First-principles data

1. Y6SbAs3P2 in C2/m: DFT-r2SCAN ⟨V_Bader⟩(Y) 15.6 Å^3, ⟨V_Bader⟩(Sb) 38.5 Å^3, ⟨V_Bader⟩(As) 34.0 Å^3, ⟨V_Bader⟩(P) 32.6 Å^3
2. ZnSnVF6 in P-31c: r2SCAN+U ⟨V_Bader⟩(Zn) 8.6 Å^3, ⟨V_Bader⟩(Sn) 20.1 Å^3, ⟨V_Bader⟩(V) 10.6 Å^3, ⟨V_Bader⟩(F) 14.9 Å^3